Crystal & Space group & Case & Theory & κ$_{L}$,c(300 K) from DFT (r2SCAN) + phonon BTE [W m⁻¹ K⁻¹] & expt. \\
\hline
Ge$_{3}$P$_{4}$ & #215 & - & DFT-r2SCAN & 24.62 & - \\
Al$_{2}$GeMgN$_{4}$ & #31 & temperature: 300 & DFT-r2SCAN & 92.45 & - \\
ordered Cd$_{0.8}$Zn$_{0.2}$Te & #82 & temperature: 300 & r²SCAN+rVV10 & 3.68 & - \\
LuMoO4 & P-1 & temperature: 300 & DFT-r2SCAN & 6.12 & - \\
HfO$_{12}$Rb$_{2}$Te$_{3}$ & #166 & temperature: 300 & DFT-r2SCAN & 1.86 & - \\
scheelite-type GeO$_{4}$Zr & - & temperature: 300 & DFT-r2SCAN & 9.42 & - \\
Cd4Se3S & I-42m & temperature: 300 & r²SCAN+rVV10 & 5.66 & - \\
ordered ZnTe$_{0.5}$S$_{0.5}$ & #122 & temperature: 300 & DFT-r2SCAN & 14.54 & - \\
As$_{4}$BeSn$_{2}$Zn & #82 & temperature: 300 & DFT-r2SCAN & 16.57 & - \\
In$_{2}$Mg$_{2}$Te$_{5}$ & #5 & temperature: 300 & r²SCAN+rVV10 & 2.38 & - \\
CaNdMgTaO$_{6}$ & Pc & temperature: 300 & DFT-r2SCAN & 3.81 & - \\
MgAl2O4 spinel & Fd-3m & temperature: 300 & DFT-r2SCAN & 35.79 & thermal conductivity 14.6 W/(m K) (spinel, 298 K) \\
ordered Mg$_{0.4}$Cd$_{0.2}$Zn$_{0.4}$Se & #5 & temperature: 300 & DFT-r2SCAN & 6.98 & - \\
Sn$_{3}$SrTe$_{4}$ & #166 & temperature: 300 & r²SCAN+rVV10 & 0.86 & - \\
ZnAlSbTe & Pmc21 & temperature: 300 & DFT-r2SCAN & 11.77 & - \\
ordered Hg$_{0.25}$Zn$_{0.75}$Te & #121 & temperature: 300 & DFT-r2SCAN & 2.62 & - \\